DFT results

PBEsol+DMFT run on NiTeO4 [Imma], (110) surface, 4.3 Å film (remark: not the ground state) finished: largest persistent d-electron local moment in the paramagnet = 1.886 μB, maximum short-time (τ = 0) d-shell moment = 1.921 μB
PBEsol+DMFT run on Rh₃CoAl₄ [P4/mmm], Zn at the Al position (ZnAl) (8-fold site), 1 in 16 finished: largest persistent d-electron local moment in the paramagnet = 0.225 μB, maximum short-time (τ = 0) d-shell moment = 1.348 μB
PBEsol+DMFT run on ScRu₂Bi [Fm3̄m] finished: largest persistent d-electron local moment in the paramagnet = 0.000 μB, maximum short-time (τ = 0) d-shell moment = 1.421 μB, quasiparticle mass renormalization = 1.139
PBEsol+DMFT run on Heusler MnPd₂Sn, Ga at the Sn position (GaSn), 1 in 8 finished: largest persistent d-electron local moment in the paramagnet = 3.950 μB, maximum short-time (τ = 0) d-shell moment = 4.027 μB
PBEsol+DMFT run on SrRuCoO₆ [P312], neutral interstitial F (Fᵢ), 27-atom cell finished: largest persistent d-electron local moment in the paramagnet = 0.745 μB, maximum short-time (τ = 0) d-shell moment = 1.804 μB
PBEsol+DMFT run on LaCoN₃ [C2/m], neutral interstitial F (Fᵢ), 30-atom cell finished: largest persistent d-electron local moment in the paramagnet = 0.268 μB, maximum short-time (τ = 0) d-shell moment = 1.408 μB
PBEsol+DMFT run on HfTaFe4 [F-43m], Nb substituting for Ta, 12.5% Nb finished: largest persistent d-electron local moment in the paramagnet = 0.867 μB, maximum short-time (τ = 0) d-shell moment = 2.008 μB
PBEsol+DMFT run on Fe2Sn3Pb [Fmm2] finished: largest persistent d-electron local moment in the paramagnet = 1.724 μB, maximum short-time (τ = 0) d-shell moment = 2.290 μB, quasiparticle mass renormalization = 4.667
PBEsol+DMFT run on Mn2AsSb [P-6m2], Bi substituting for Sb, 16.7% Bi finished: largest persistent d-electron local moment in the paramagnet = 2.730 μB, maximum short-time (τ = 0) d-shell moment = 3.065 μB
PBEsol+DMFT run on MgVCo₂ [P4/mmm] finished: largest persistent d-electron local moment in the paramagnet = 0.399 μB, maximum short-time (τ = 0) d-shell moment = 1.861 μB, quasiparticle mass renormalization = 1.695
PBEsol+DMFT run on Cu3Au-type VPt₃, Cr at the vanadium position (Cr_{V}), 1 in 8 finished: largest persistent d-electron local moment in the paramagnet = 4.099 μB, maximum short-time (τ = 0) d-shell moment = 4.221 μB
PBEsol+DMFT run on Co₂FeAl [Fm3̄m], Ge at the Fe position (GeFe), 1 in 8 finished: largest persistent d-electron local moment in the paramagnet = 2.575 μB, maximum short-time (τ = 0) d-shell moment = 2.781 μB
PBEsol+DMFT run on Ta7Ni6 [R-3m], (10-11) surface, 4.2 Å film finished: largest persistent d-electron local moment in the paramagnet = 0.084 μB, maximum short-time (τ = 0) d-shell moment = 1.053 μB, quasiparticle mass renormalization = 1.150
PBEsol+DMFT run on Ti₂NbMn₃ [P4/mmm], neutral Nb-on-Mn antisite defect (NbMn) (next to 8 Ti), 24-atom cell finished: largest persistent d-electron local moment in the paramagnet = 1.679 μB, maximum short-time (τ = 0) d-shell moment = 2.532 μB
PBEsol+DMFT run on CuFeSb [R3m] finished: largest persistent d-electron local moment in the paramagnet = 2.390 μB, maximum short-time (τ = 0) d-shell moment = 2.627 μB
PBEsol+DMFT run on K₂MoO₂S₂ [C2/c], neutral Mo self-interstitial (Moᵢ), 28-atom cell finished: largest persistent d-electron local moment in the paramagnet = 2.815 μB, maximum short-time (τ = 0) d-shell moment = 3.072 μB